Simulation summary

Q: What does HSE give for W incorporated on the As sublattice in α-As2Te3 (on the 4i site with 6 Te neighbours at a mean 2.87 Å) (remark: this charge state isn't settled)?
A: The distance between W and its nearest neighbor As in the -1 charge state is 2.61 Å and the off-center displacement of W (charge state -1) is 0.60 Å.

Task: estimate the r²SCAN result for W incorporated on the Al sublattice in zinc blende AlAs (remark: this charge state isn't settled).
Answer: distance between W and its nearest neighbor As in the 0 charge state 2.50 Å, off-center displacement of W (charge state 0) 0.05 Å, distance between W and its nearest neighbor As in the -1 charge state 2.44 Å and off-center displacement of W (charge state -1) 0.01 Å

Q: What does DD-RSH-CAM give for W incorporated on the In sublattice in ordered In0.75Al0.25As (space group P-43m, cubic) (an ordered alloy)?
A: The distance between W and its nearest neighbor As in the 0 charge state is 2.51 Å and the off-center displacement of W (charge state 0) is 0.06 Å.

Task: estimate the DD-RSH-CAM result for W incorporated on the As sublattice in As2Se3 (space group C2/m, monoclinic) (on the 4i site with 6 Se neighbours at a mean 2.68 Å).
Answer: distance between W and its nearest neighbor As in the -4 charge state 2.39 Å and off-center displacement of W (charge state -4) 0.53 Å

Task: estimate the r2SCAN+rVV10 result for W incorporated on the In sublattice in zinc blende InAs.
Answer: distance between W and its nearest neighbor As in the +1 charge state 2.47 Å and off-center displacement of W (charge state +1) 0.05 Å